Computed values

Crystal  Case  Theory  Remark  Dissociation energy D_0 [eV]
O⁻ formation from gas-phase BOF⁻ by neutral loss of BF  -  ωB97M-V//ωB97X-D3(BJ)  not checked against measurements; the ion is at best metastable  5.79
the gas-phase dissociation Sn(dmamp)⁺ → Sn⁺ + dmamp  dmamp: 1-dimethylamino-2-methyl-2-propoxo  ωB97M-V//ωB97X-D3(BJ)  not checked against measurements  5.44
gas-phase dissociation WOCl4(PMe3)⁻ → WOCl3(PMe3)⁻ + Cl  -  ωB97M-V//ωB97X-D3(BJ)  not checked against measurements; far from the other functionals  3.63
the gas-phase dissociation GeCl4(NH3)⁻ (in loosely held pieces) → GeCl3(NH3) + Cl⁻  -  ωB97M-V//ωB97X-D3(BJ)  not checked against measurements  1.81
gas-phase dissociation SeH(tBu)⁺ → Se(tBu)⁺ + H  -  ωB97M-V//ωB97X-D3(BJ)  not checked against measurements  3.11
loss of CO from gas-phase MnBr(CO)4⁺ to form MnBr(CO)3⁺  -  ωB97M-V//ωB97X-D3(BJ)  not checked against measurements; far from the other functionals  0.38
gas-phase dissociation Ru(PMe3)⁺ → Ru⁺ + PMe3  -  ωB97M-V//ωB97X-D3(BJ)  not checked against measurements; an atom's spin-orbit lowering may be too small  2.85
gas-phase dissociation Cu(O2CH)⁻ (rearranged) → Cu + O2CH⁻  -  ωB97M-V//ωB97X-D3(BJ)  not checked against measurements  1.33
anion fragmentation (Si(SiH3)F3⁻ → SiF3 + SiH3⁻, gas phase)  -  ωB97M-V//ωB97X-D3(BJ)  not checked against measurements; the ion is at best metastable  2.13
the gas-phase dissociation TiCpMe2⁻ → TiMe2 + Cp⁻  -  ωB97M-V//ωB97X-D3(BJ)  not checked against measurements  2.95
the gas-phase dissociation ZrH2Cl⁺ → ZrHCl⁺ + H  -  ωB97M-V//ωB97X-D3(BJ)  not checked against measurements  2.66
loss of Br⁺ from gas-phase InFBr⁺ leaving neutral InF  -  ωB97M-V//ωB97X-D3(BJ)  not checked against measurements  4.60
gas-phase dissociation Ir(EtCp)(CO)2⁻ → Ir(EtCp)(CO)⁻ + CO  -  ωB97M-V//ωB97X-D3(BJ)  not checked against measurements  1.33
gas-phase fragmentation of the SnH2⁻ anion to SnH⁻ and atomic hydrogen  -  ωB97M-V//ωB97X-D3(BJ)  not checked against measurements  2.64
gas-phase dissociation SiMe2F⁻ → SiMe2⁻ + F  -  ωB97M-V//ωB97X-D3(BJ)  not checked against measurements  6.29
gas-phase fragmentation of the RhFCl⁻ anion to RhF⁻ and atomic chlorine  -  ωB97M-V//ωB97X-D3(BJ)  not checked against measurements; a ground state's spin is unsure  5.28
gas-phase dissociation NHiPr⁺ (rearranged) → MeCH=NH + CH3⁺  parent molecule: isopropylaminyl radical  ωB97M-V//ωB97X-D3(BJ)  not checked against measurements  5.67
the gas-phase dissociation BCl2(NCO)⁻ → BCl(NCO) + Cl⁻  -  ωB97M-V//ωB97X-D3(BJ)  not checked against measurements  2.02
gas-phase dissociation WF6(NMe3)⁺ (in loosely held pieces) → WF5(NMe3) + F⁺  -  ωB97M-V//ωB97X-D3(BJ)  not checked against measurements  13.11
gas-phase dissociation SnMe(OMe)2⁻ → SnMe(OMe)⁻ + OCH3  -  ωB97M-V//ωB97X-D3(BJ)  not checked against measurements  3.56
the gas-phase dissociation Al(iBu)2⁻ → Al(iBu) + iBu⁻  -  ωB97M-V//ωB97X-D3(BJ)  not checked against measurements  2.75
the gas-phase dissociation RuMe(CO)⁺ → Ru(CO) + CH3⁺  -  ωB97M-V//ωB97X-D3(BJ)  not checked against measurements  4.62
gas-phase dissociation GaH3(PH3)⁺ (in loosely held pieces) → GaH2(PH3)⁺ + H  -  ωB97M-V//ωB97X-D3(BJ)  not checked against measurements  1.16
gas-phase dissociation AsMe⁻ → As + CH3⁻  -  ωB97M-V//ωB97X-D3(BJ)  not checked against measurements  3.07